unsupported 8-cation-layer (101) slab cleaved from ferroelectric o-ZrO2 (Pca21), polar axis c, at +3% biaxial strain, bare / HSE06 on r²SCAN+rVV10 geometries (remark: not checked against measurements; it may have no barrier to the lower form; only metastable) / vacuum level at the polarization's positive face minus that at its negative face: -0.97 eV
TiI3/C49-TiSi2(021) (Si-terminated, a < c < b) / RPBE//rev-vdW-DF2 (remark: the same calculation in rev-vdW-DF2 missed its lab check) / adsorption energy (negative if bound): -1.33 eV / formation energy (against Ti(s), HI(g) and H2(g)): -3.93 eV
single Ta atom on S-deficient freestanding monolayer 1T-HfS2, one S atom removed from the top surface / RPBE on r²SCAN+rVV10 geometries (remark: not checked against measurements) / barrier to pass through the sheet from where it lands (from above): 2.21 eV / barrier to pass through the sheet from where it lands (from below): 2.64 eV
single Rh atom on free-standing monolayer 1H-MoS2 with a V_MoS3 vacancy complex (one Mo and three neighbouring S, cut from the upper face) / HSE06+rVV10 on r²SCAN+rVV10 geometries (remark: the same calculation in r2SCAN+rVV10 missed its lab check) / binding energy (at its deepest site, against the free atom, positive if bound): 6.24 eV / energy relative to an adatom on the pristine sheet (at its deepest site): -3.60 eV
gas-phase dissociation AlMe2(SiMe3)⁻ → AlMe2 + SiMe3⁻ / ωB97M-V//ωB97X-D3(BJ) (remark: not checked against measurements) / dissociation energy at 0 K: 2.30 eV
Si at the Al/TiN coincidence phase boundary with (111) planes facing each other and Ti-terminated TiN, most stable site, one solute atom per 0.90 nm², matched at 13:12 surface cells, rotated by 16.1°, TiN strained by -1.7% and -1.7% / r2SCAN (remark: an idealized interface, with no sites tried inside the TiN) / shortest Si-Al distance from the solute: 2.53 Å / shortest Si-Ti distance from the solute: 2.63 Å / Hirshfeld magnetic moment of the Si solute: 0.00 μB / Voronoi volume of the Si solute: 16.6 Å³
gaseous SiH2(SH), name: dihydrido(sulfanyl)silicon / ωB97M-V//ωB97X-D3(BJ) (remark: not checked against measurements) / vertical ionization energy: 8.08 eV / adiabatic ionization energy: 7.20 eV / vertical electron affinity: 1.00 eV / adiabatic electron affinity: 1.79 eV / anion vertical detachment energy: 2.39 eV
wurtzite AlN (P63mc), B on Al's site next to interstitial N, charge +3, atom: N with 2 N at 1.30 to 1.35 Å and 1 B at 1.48 Å, part of the defect / r2SCAN / Bader charge of N (ground state): -0.48 e